Computed values

## tetragonal (P42/nmc) HfO2 co-doped with 6.25 at.% Ba and 12.5 at.% Ta (cation basis), σ = 0, single SQS configuration, Hf26Ta4Ba2O64
r²SCAN results
remark: not checked against measurements; the tetragonal cell is distorted, and is tetragonal only on average
pseudocubic short-axis length: 5.121 Å
intermediate pseudo-cubic cell parameter: 5.154 Å
longest pseudocubic lattice parameter: 5.227 Å

## tetragonal (P42/nmc) ZrO2 co-doped with 6.25 at.% Y and 6.25 at.% V (cation basis), σ = 0, single SQS configuration, Zr28Y2V2O64
r²SCAN+rVV10 results
remark: not checked against measurements
pseudocubic short-axis length: 5.089 Å
intermediate pseudo-cubic cell parameter: 5.118 Å
longest pseudocubic lattice parameter: 5.196 Å

## tetragonal (P42/nmc) Hf0.5Zr0.5O2 with Mg on 3.12% of the cation sites and Ta on 6.25% of the cation sites, stress-free, one quasi-random Zr15Hf14Ta2MgO64 cell
r²SCAN+rVV10 results
remark: not checked against measurements; the tetragonal cell is distorted, and is tetragonal only on average; the atoms moved further after the cell was relaxed, which leaves some stress
pseudocubic short-axis length: 5.056 Å
intermediate pseudo-cubic cell parameter: 5.059 Å
longest pseudocubic lattice parameter: 5.194 Å

## Ca-Mo co-doped m-HfO2 (P21/c), 3.12 cat% Ca and 3.12 cat% Mo, σ = 0, single SQS configuration, Hf30CaMoO64
GGA-PBEsol results
remark: not checked against measurements
pseudocubic short-axis length: 5.101 Å
intermediate pseudo-cubic cell parameter: 5.180 Å
longest pseudocubic lattice parameter: 5.269 Å